{"compound": "H2S adsorbed on a free monolayer of h-BN", "system": "coverage 0.74 per nm², intact", "method": "r2SCAN+rVV10", "shortest adsorbate-surface S(ads)···N(surf) contact (non-bonded) [angstrom]": 3.27, "largest change in S–H bond distance upon adsorption [angstrom]": 0.002}